When MoO3 (Pnma) is measured, the electron affinity is 6.4 eV. We ran HSE on the (102) surface of β-MoO3 (space group P21/c) (ending in O over MoO, from the bulk band edges) and found that its electron affinity is 6.19 eV.
We ran HSE on the (110) face of Mn2Sn3O8 (space group No. 12) (terminated by O over O and Mn, from the bulk band edges) and found that its electron affinity is 4.69 eV.
We ran r²SCAN on the (10-10) face of BaAl2O4 (space group No. 182) (terminated by Ba2O2 over Al2O, from the bulk band edges) and found that its electron affinity is 0.56 eV.
We ran r²SCAN on the (001) face of ScAsSe (space group No. 62) (terminated by Sc over Se, from the bulk band edges) and found that its electron affinity is 4.91 eV.
When the (001) face of Ba5Cd2Sb4O2 (space group No. 12) (terminated by Ba over O, from the bulk band edges) is calculated with r²SCAN+rVV10, the electron affinity is 1.91 eV.
We ran r²SCAN on the (102) face of RbLiO (space group No. 62) (terminated by Li over Rb, from the bulk band edges) and found that its electron affinity is -0.14 eV.
When the (001) surface of CaFe5O7 (space group Cmcm) (ending in Fe over O, from the bulk band edges) is calculated with r²SCAN+U, the electron affinity is 4.09 eV.
We ran r²SCAN on the (010) face of iridarsenite (IrAs2) (space group No. 14) (terminated by As over Ir, from the bulk band edges) and found that its electron affinity is 4.69 eV.
When the (110) face of NbVO4 (space group No. 109) (terminated by 2 O over NbV, from the bulk band edges) is calculated with HSE, the electron affinity is 4.87 eV.
We ran r²SCAN+U on the (110) face of NiP2O6 (space group No. 15) (terminated by half a plane of Ni over Ni and O, from the bulk band edges) and found that its electron affinity is 3.03 eV.
When the (310) face of NiCoCr4S8 (space group No. 216) (terminated by half a plane of S over Cr (out of NiCoCr2), half a plane of S, half a plane of Cr2S4, half a plane of S, NiCoCr (out of NiCoCr2), half a plane of S and Cr2S4, from the bulk band edges) is calculated with HSE, the electron affinity is 5.14 eV.
We ran r²SCAN on the (112) face of Cs3YF6 (space group No. 139) (terminated by F over 2 F, from the bulk band edges) and found that its electron affinity is 1.25 eV.
We ran r²SCAN on the (102) face of ZnBeSi2N4 (space group No. 82) (terminated by N over ZnBeSi2N3, from the bulk band edges) and found that its electron affinity is 2.65 eV.
When the (100) face of Ag2GeTe3 (space group No. 36) (terminated by AgTe over GeTe, from the bulk band edges) is calculated with HSE, the electron affinity is 4.46 eV.
We ran r²SCAN on the (001) face of tetragonal YOF (space group No. 129) (terminated by F over Y, from the bulk band edges) and found that its electron affinity is 5.46 eV.
When the (11-1) face of BaCaCuO3 (space group No. 12) (terminated by Ba over O, from the bulk band edges) is calculated with r²SCAN, the electron affinity is 2.12 eV.
We ran HSE on the (010) surface of high-temperature clinoenstatite (MgSiO3) (space group C2/c) (ending in half a plane of O over Mg, from the bulk band edges) and found that its electron affinity is 2.20 eV.
When the (201) face of C6H6Cl2FeN2S2 (space group No. 15) (terminated by H over H, C, C (out of CCl), Cl (out of CCl), H, S, N and FeC2, from the bulk band edges) is calculated with r²SCAN+rVV10, the electron affinity is 2.63 eV.
We ran HSE on the (100) face of Ag2GeSe2S (space group No. 36) (terminated by Se over Ag, from the bulk band edges) and found that its electron affinity is 4.73 eV.
In the lab, SnS (Pnma) shows an electron affinity of 3.65 eV (single crystal, 300 K, XPS and IPES). We ran HSE on the (010) surface of β-SnS (space group Cmcm) (ending in Sn over S, from the bulk band edges) and found that its electron affinity is 3.70 eV.
We ran r²SCAN+rVV10 on the (100) surface of BaAg4Te3 (space group P4/mmm) (ending in half a plane of Ag2Te2 over BaAg2Te, from the bulk band edges) and found that its electron affinity is 4.55 eV.
We ran HSE on the (110) face of Sr3Ti2VO9 (space group No. 12) (terminated by half a plane of O over SrTiO, from the bulk band edges) and found that its electron affinity is 4.41 eV.
When the (110) face of zircon-type ErVO4 (terminated by 2 O over ErV, from the bulk band edges) is calculated with HSE (remark: 4f levels left out), the electron affinity is 4.52 eV.
We ran HSE on the (10-14) face of GaRhO3 (space group No. 148) (terminated by O over 2 O, from the bulk band edges) and found that its electron affinity is 4.20 eV.